Computed values

Task: estimate the PBEsol ΔSCF on HSE06+D3(BJ) geometries result for an S atom (bonded to 3 Mo at 2.35 to 2.37 Å; 3.1 Å from the defect's centre; 1.5 Å into the monolayer MoS2 from the other interface) at an S vacancy (charge -1; spin moment 1 μB; 1.5 Å into the monolayer MoS2 from the interface) in a stack of a-HfO<sub>2</sub>/ML-MoS<sub>2</sub> (remark: atoms' shifts narrowly missed their lab check; one small model of the interface).
Answer: initial-state part of the S 2p shift (relative to the same atom without the defect) -0.58 eV and final-state (screening) part of the S 2p shift (relative to the same atom without the defect) 0.12 eV